Simulation summary

When Co₇Si in Fm-3m, #225 is calculated with RPA@PBEsol (remark: doubtful: it includes the strain energy of another functional's geometry), the energy of formation is -0.11 eV/atom.
We ran PET-OMAD-S (machine-learned potential) on Ti₄C₃Pb in R-3m, #166 and found that its energy of formation is -0.81 eV/atom.
When Ag₂SrSnSe₄ in I-42m, #121 is calculated with HSE06 (remark: doubtful: it includes the strain energy of another functional's geometry), the energy of formation is -0.80 eV/atom.
We ran r2SCAN on Sc2Mn2Ga2C in C2/m and found that its energy of formation is -0.41 eV/atom.
When CePtZn2 in Cmcm is calculated with PBEsol, the energy of formation is -0.63 eV/atom.
We ran LDA on MgAg₅ in P-62m, #189 (remark: doubtful: it includes the strain energy of another functional's geometry) and found that its energy of formation is -0.10 eV/atom.
We ran r²SCAN+D3(BJ) on ordered GaTe₀.₅Se₀.₅ in P-6m2, #187 and found that its energy of formation is -0.52 eV/atom.
When Hf₂ZrN₂ in R3m, #160 is calculated with PET-OMat-S (machine-learned potential), the energy of formation is -1.50 eV/atom.
When Ta₂Nb₂Ni₅ in Immm, #71 is calculated with r2SCAN, the energy of formation is -0.10 eV/atom.
When BaMn2In2 in I4/mmm is calculated with HSE06 (remark: doubtful: it includes the strain energy of another functional's geometry), the energy of formation is -0.12 eV/atom.
When CaAuP in P6₃/mmc, #194 is calculated with HSE06 (remark: doubtful: it includes the strain energy of another functional's geometry), the energy of formation is -0.94 eV/atom.
When MgTiPt6 in P4/mmm is calculated with PET-OMat-S (machine-learned potential), the energy of formation is -0.78 eV/atom.
When SrPbPBr in Pmm2, #25 is calculated with LDA, the energy of formation is -0.81 eV/atom.
When Hf₂ZrSn₂Te₁₀ in P-3m1, #164 is calculated with PET-OMAD-S (machine-learned potential) (remark: doubtful: it includes the strain energy of another functional's geometry), the energy of formation is -0.53 eV/atom.
We ran r2SCAN on MgHfO₃ in P4mm, #99 (remark: doubtful: it includes the strain energy of another functional's geometry) and found that its energy of formation is -3.06 eV/atom.
When Zn₂AlO₄ in I4/mmm, #139 is calculated with vdW-DF (remark: doubtful: it includes the strain energy of another functional's geometry), the energy of formation is -1.70 eV/atom.
When Hf₃S₄Te₂ in P3m1, #156 is calculated with HSE06+D3(BJ) (remark: doubtful: it includes the strain energy of another functional's geometry), the energy of formation is -1.54 eV/atom.
When PdAu₂In₆ in C2/m, #12 (C2/m order) is calculated with PBEsol, the energy of formation is -0.33 eV/atom.
When TaNbSi2 in R-3m is calculated with PET-MAD-S 1.6 (machine-learned potential), the energy of formation is -0.17 eV/atom.
We ran PET-OMAD-S (machine-learned potential) on In₂AlP₃ in C2/m, #12 and found that its energy of formation is -0.05 eV/atom.
When MgScAlHfO₆ in R3, #146 is calculated with HSE06, the energy of formation is -3.37 eV/atom.
When La₅Si₄ in C2/m, #12 is calculated with BEEF-vdW (remark: doubtful: it includes the strain energy of another functional's geometry), the energy of formation is -0.66 eV/atom.
When ZnIn₄P₄S in R3m, #160 is calculated with SCAN (remark: doubtful: it includes the strain energy of another functional's geometry), the energy of formation is -0.42 eV/atom.
We ran MACE-MPA-0 (machine-learned potential) on Hf₄TiVN₄ in Cm, #8 and found that its energy of formation is -1.44 eV/atom.
We ran vdW-DF on HfTiAg in P4/mmm, #123 (remark: doubtful: it includes the strain energy of another functional's geometry) and found that its energy of formation is -0.05 eV/atom.
When Fe₃Mn₂Pt₄Au₃ in P2/m, #10 is calculated with HSE06 (remark: doubtful: it includes the strain energy of another functional's geometry), the energy of formation is -0.35 eV/atom.
We ran HSE06 on ZrIrSi in P-62m, #189 (remark: doubtful: it includes the strain energy of another functional's geometry) and found that its energy of formation is -1.26 eV/atom.
We ran optPBE-vdW on CdHg2Te3 in F222 (remark: doubtful: it includes the strain energy of another functional's geometry) and found that its energy of formation is -0.02 eV/atom.
When Cs₂LiCoI₆ in P-3m1, #164 is calculated with BEEF-vdW, the energy of formation is -1.11 eV/atom.
We ran MACE-MPA-0 (machine-learned potential) on CuGa₂SiO₆ in P-6m2, #187 (remark: doubtful: it includes the strain energy of another functional's geometry) and found that its energy of formation is -1.73 eV/atom.
When AgIn₄I₅ in R-3m, #166 is calculated with PET-OMat-S (machine-learned potential), the energy of formation is -0.51 eV/atom.
We ran PET-OMat-S (machine-learned potential) on NbPd6Cu in Cmmm (Cmmm order) and found that its energy of formation is -0.27 eV/atom.